{"formula": "regular N atom (as a self-trapping site) near the interface of SiO2 on Si3N4", "case": "3.1 Å into the amorphous Si3N4 from interface 1, at a site bonded to 3 Si, Fermi level at the VBM of amorphous Si3N4", "xc": "DFT-HSE06", "remark": "one site in one model; not checked against measurements", "charge-state 0 formation energy measured from the as-built neutral site [eV]": 0.00, "charge-state -1 formation energy measured from the as-built neutral site [eV]": 3.36, "charge-state -2 formation energy measured from the as-built neutral site [eV]": 7.22}